Simulation summary

compound, symmetry, case, functional, remark, result
orthorhombic CuAl4, No. 71, "(001) slab, 7.0 Å slab", LDA, -, electronic density of states near the Fermi level (within about 0.2 eV) 0.425 states/eV per atom
antifluorite disodium selenide, No. 225, "(110) slab, 9.7 Å slab", HSE06@PBE, -, calculated Eg^dir 2.909 eV
tetragonal Tl2NiSnTe4, No. 121, "(100) slab, 4.2 Å slab", PBEsol, -, vacuum work function 4.62 eV
vacancy-ordered double perovskite rubidium hexabromoplatinate(IV), No. 225, "neutral bromine self-interstitial, supercell size: 36 atoms", PBE0, -, calculated largest energy gap near the Fermi level 1.493 eV; calculated occupied-unoccupied gap 1.004 eV; total magnetic moment per cell 1 μ_B; largest local magnetic moment (spin contribution) 0.341 μ_B
monoclinic PtPdSe2S2, No. 14, "(010) slab, 5.6 Å slab", r²SCAN, -, ionisation energy 5.24 eV
orthorhombic K2Na2PCl, No. 31, -, PBEsol, -, cell parameter a 4.842 Å; b 8.039 Å; c 8.682 Å; ρ 1.873 g/cc; average nearest-neighbor distance 2.966 Å; mean separation ⟨d⟩ between phosphorus and its 9 closest neighbors 3.096 Å
alpha-gallium germanium telluride, -, "2D slab, 1-layer", LDA, -, E_f -0.17 eV/atom
orthorhombic V2NbTa2C5, No. 71, -, PBE, -, cell parameter a 3.093 Å; b 4.380 Å; c 15.43 Å; ρ 9.799 g/cc; average nearest-neighbor distance 2.166 Å; shortest interatomic contact 2.150 Å
trigonal Mg2Zn2S3Se, No. 156, "neutral selenium-on-sulfur antisite (next to 3 Mg and 1 Zn), pure-element reservoirs, 32-atom supercell", PBEsol, -, energy of formation 0.51 eV
orthorhombic Sn4SiGe3O16, No. 44, -, r²SCAN+rVV10, -, calculated energy band gap 2.17 eV
chalcopyrite MgSiAs2, I-42d, "neutral Si interstitial, 32-atom cell, from the pure elements", r²SCAN, -, energy of formation 3.22 eV
FeCo2NiB2, Fmm2, "(110) surface, 7.2 Å film", PBEsol, -, γ_surf 2.83 J m-2
tetragonal LiAgCl2, No. 123, "(110) slab, 5.3 Å slab", MS2, doubtful: it includes the strain energy of another functional's geometry, γ_surf 0.10 J m-2
trigonal CoAgAl, No. 156, "(11-20) slab, 7.0 Å slab", PBE, -, net spin moment 0.48 μB/atom
RuCuAl2, Cmme, "(110) surface, 8.6 Å film", PBEsol, -, average nearest-neighbor distance 2.503 Å; film thickness measured between the outermost atomic centers 6.662 Å; shortest interatomic contact 2.468 Å
trigonal dititanium carbide, No. 166, -, PBE, -, E_f -0.69 eV/atom